First-principles data

Cu$_{4}$RhMn$_{2}$ (Cmmm); DFT (r2SCAN); E$_{f}$: -0.14 eV atom⁻¹
Cs$_{6}$Te$_{2}$S (I4/mmm); r2SCAN+rVV10; E$_{f}$: -1.23 eV atom⁻¹
ScGeS$_{3}$ (R-3); r2SCAN+rVV10; E$_{f}$: -1.24 eV atom⁻¹
RuSr$_{2}$O$_{5}$ (P4/nmm); DFT (r2SCAN); E$_{f}$: -2.05 eV atom⁻¹
NbLaS$_{4}$ (Pnna); r2SCAN+rVV10; E$_{f}$: -1.64 eV atom⁻¹
ScCoNiF$_{7}$ (Pna2$_{1}$); r2SCAN+U; E$_{f}$: -3.09 eV atom⁻¹
Cu$_{2}$Ru$_{5}$Hf (P3); DFT (r2SCAN); E$_{f}$: -0.15 eV atom⁻¹
NiP$_{2}$Se$_{7}$ (C2); r2SCAN+rVV10; E$_{f}$: -0.05 eV atom⁻¹
MoO (P-1); DFT (r2SCAN); E$_{f}$: -1.51 eV atom⁻¹
Mo3CrRh11Pt (Amm2); DFT (r2SCAN); E$_{f}$: -0.23 eV atom⁻¹
W$_{2}$InN$_{5}$ (P4$_{2}$/mnm); DFT (r2SCAN); E$_{f}$: 0.00 eV atom⁻¹
Tl5PbSi3 (P21/m); DFT (r2SCAN); E$_{f}$: 0.03 eV atom⁻¹
Ni$_{2}$NbTi (P4/mmm); DFT (r2SCAN); E$_{f}$: -0.24 eV atom⁻¹
Ba2Mn2F11 (P32); r2SCAN+U; E$_{f}$: -3.30 eV atom⁻¹
AlPd$_{2}$Sc (Pnma); DFT (r2SCAN); E$_{f}$: -0.88 eV atom⁻¹
SrV$_{2}$O$_{10}$P$_{2}$ (Fdd2); r2SCAN+U; E$_{f}$: -2.73 eV atom⁻¹
Sn$_{3}$Co$_{8}$Sc$_{5}$ (Pm-3m); DFT (r2SCAN); E$_{f}$: -0.32 eV atom⁻¹
NiGaTe2 (P-3m1); r2SCAN+rVV10; E$_{f}$: -0.32 eV atom⁻¹
NiGe$_{3}$ (Pnma); DFT (r2SCAN); E$_{f}$: 0.12 eV atom⁻¹
Sc6Ni8Pt8Si7 (Fm-3m); DFT (r2SCAN); E$_{f}$: -0.90 eV atom⁻¹
Nb2MnH2 (P-3), no spin; r2SCAN+rVV10; E$_{f}$: 0.06 eV atom⁻¹
TiSi (P213); DFT (r2SCAN); E$_{f}$: -0.47 eV atom⁻¹; vs lab value: TiSi (orthorhombic, Pnma): formation enthalpy = -39.2 kcal/mol, or -0.85 eV/atom
AlInMgSiAs$_{4}$ (I-4); hybrid DFT (HSE06); E$_{f}$: -0.43 eV atom⁻¹
BeCd$_{2}$O$_{3}$ (Cmc2$_{1}$); DFT (r2SCAN); E$_{f}$: -1.75 eV atom⁻¹
Sc$_{2}$CHF (P3m1); r2SCAN+rVV10; E$_{f}$: -1.73 eV atom⁻¹
Sn3Bi2 (R-3m); r2SCAN+rVV10; E$_{f}$: 0.08 eV atom⁻¹
TbZrVO6 (Pc); DFT (r2SCAN); E$_{f}$: -3.42 eV atom⁻¹
Rb2PtCr2Se4 (Fmmm); r2SCAN+rVV10; E$_{f}$: -0.90 eV atom⁻¹
TaFeO$_{4}$ (C2/m); r2SCAN+U+rVV10; E$_{f}$: -2.55 eV atom⁻¹
Cr$_{8}$Cd$_{3}$GeS$_{16}$ (P-4m2); DFT (r2SCAN); E$_{f}$: -0.95 eV atom⁻¹
RuFe$_{2}$YB$_{2}$ (R-3m); DFT (r2SCAN); E$_{f}$: -0.35 eV atom⁻¹
AuPd$_{2}$Ni$_{2}$ (P-3m1); DFT (r2SCAN); E$_{f}$: 0.08 eV atom⁻¹